First-principles data

formula, space group, case, theory, result
Nb5C2N3, Immm, -1.2% biaxial strain in the (001) plane, GGA-PBE, longest distance from N to its first shell of neighbours 2.279 Å; strain normal to the (001) plane 1.103 %
BN (boron nitride), Fmm2, uniaxial strain ε = -3% along [010], rev-vdW-DF2, longest distance from N to its first shell of neighbours 1.450 Å; mean transverse strain -0.004 %
Ca₂VN₃, C2/c, pressure: 4 GPa, GGA-PBEsol, longest distance from N to its first shell of neighbours 1.850 Å; change in volume -3.562 %
TiMoN2, Cc, +1.5% biaxial strain in the (100) plane, r2SCAN meta-GGA, longest distance from N to its first shell of neighbours 2.245 Å; strain normal to the (100) plane -1.208 %
HfSi₅N₈, Pm, under biaxial strain of +2.4% in the (001) plane, GGA-PBEsol, longest distance from N to its first shell of neighbours 1.820 Å; strain normal to the (001) plane -1.882 %
InAlNSb, Pm, under biaxial strain of +0.8% in the (001) plane, PBE+D3(BJ), longest distance from N to its first shell of neighbours 1.938 Å; strain normal to the (001) plane -0.765 %
Nb2CN, Pmm2, +1% biaxial strain in the (100) plane, GGA-PBE, longest distance from N to its first shell of neighbours 2.280 Å; strain normal to the (100) plane -0.303 %
Hf₄ZrC₂N₃, Imm2, under biaxial strain of +3% in the (001) plane, GGA-PBE, longest distance from N to its first shell of neighbours 2.363 Å; strain normal to the (001) plane -1.527 %
ZrTaNbN₃, Imm2, under biaxial strain of -1.2% in the (001) plane, r2SCAN meta-GGA, longest distance from N to its first shell of neighbours 2.414 Å; strain normal to the (001) plane 1.250 %
In₅GaN₆, Cm, uniaxial strain ε = +1.6% along [001], DFT-LDA, longest distance from N to its first shell of neighbours 2.170 Å; mean transverse strain -0.527 %
AlBN₂, Imm2, -, r2SCAN+D3(BJ), longest distance from N to its first shell of neighbours 1.851 Å
In5GaNAs5, Cm, +1.5% uniaxial strain along [001], GGA-PBEsol, longest distance from N to its first shell of neighbours 1.987 Å; mean transverse strain -0.493 %
YSc₂GaN₄, C2/m, uniaxial strain ε = -2.4% along [001], GGA-PBEsol, longest distance from N to its first shell of neighbours 2.645 Å; mean transverse strain 0.879 %
orthorhombic zinc germanium nitride, -, under biaxial strain of -1.5% in the (100) plane, GGA-PBE, longest distance from N to its first shell of neighbours 2.050 Å; strain normal to the (100) plane 1.004 %
orthorhombic ZnSiN2, Pna21, -1% uniaxial strain along [010], GGA-PBEsol, longest distance from N to its first shell of neighbours 1.754 Å; mean transverse strain 0.258 %
Y4Sc3InN8, P2/m, +2% uniaxial strain along [001], GGA-PBEsol, longest distance from N to its first shell of neighbours 2.417 Å; mean transverse strain -0.385 %
ScYAl₂N₄, P2/m, under biaxial strain of -3% in the (010) plane, GGA-PBEsol, longest distance from N to its first shell of neighbours 2.272 Å; strain normal to the (010) plane 1.910 %
ordered Ta₀.₅Nb₀.₅N, C2/m, under biaxial strain of -3% in the (001) plane, GGA-PBEsol, longest distance from N to its first shell of neighbours 2.240 Å; strain normal to the (001) plane 2.093 %
CrNb₂CN₂, Immm, -, GGA-PBEsol, longest distance from N to its first shell of neighbours 2.274 Å
Al₃B₅N₈, Pmm2, pressure: 4.5 GPa, rev-vdW-DF2, longest distance from N to its first shell of neighbours 1.709 Å; change in volume -8.837 %
Co₃Ni₃Cd₂N₂, Pmmm, uniaxial strain ε = +3% along [100], GGA-PBEsol, longest distance from N to its first shell of neighbours 1.921 Å; mean transverse strain -0.832 %
ordered Sc₀.₅In₀.₅N, Pmn2₁, uniaxial strain ε = +2.4% along [001], r2SCAN meta-GGA, longest distance from N to its first shell of neighbours 2.181 Å; mean transverse strain -0.968 %
YSc₄InN₆, Cm, under biaxial strain of +2% in the (100) plane, r2SCAN meta-GGA, longest distance from N to its first shell of neighbours 2.444 Å; strain normal to the (100) plane -1.339 %
ordered Ge₂.₅Si₀.₅N₄, Pm, under biaxial strain of -1% in the (100) plane, GGA-PBEsol, longest distance from N to its first shell of neighbours 1.868 Å; strain normal to the (100) plane 0.843 %